| crystal | symmetry | case | theory | remark | γ_surf [J/m2] |
|---|---|---|---|---|---|
| MgHg2 | C2/m | (001) surface, 20.3 Å film | GGA-PBEsol | doubtful: the cells may differ in a second way, such as a distortion that only some of them made, so their differences needn't come from the stated change | 0.7 |
| L12 NbCo₃(111) surface | Pm3̄m | 8.3 Å film | GGA-PBEsol | - | 3.0 |